{"compound": "(100)-oriented PdTe5 surface", "space_group": "P2/m, #10", "system": "t_film = 10.2 Å", "method": "PET-OMat-S (machine-learned potential)", "surface energy [J/m²]": 0.2}
{"compound": "Ti2FeCoSb2", "space_group": "I-42d", "system": "(110) surface, 6.2 Å film", "method": "PET-OMat-S (machine-learned potential)", "surface energy [J/m²]": 1.7}